DFT results

Q: What does r²SCAN give for the recoil ejection of SiF from the surface of Si(110), with one H on each top Si atom, then modified (H replaced by F: 4.8 per nm²) (kick along the outward normal to the group SiF as a whole, which has 3 Si-Si bonds to the surface and whose Si lies 1.29 Å below the highest atom, 1.25 nm² cell at 0 K)?
A: The mean length of its Si-Si bonds to the surface (before the kick) is 2.35 Å, the Si-F bond length within the group (before the kick) is 1.62 Å and the total Bader charge of the group (before the kick) is 0.02 e.